Simulation summary

Calculations on gaseous IrH(CO)4⁺ (doublet, cation of: tetracarbonylhydridoiridium) with ωB97X-D3(BJ) yield a largest C-Ir-H angle of 173 degrees.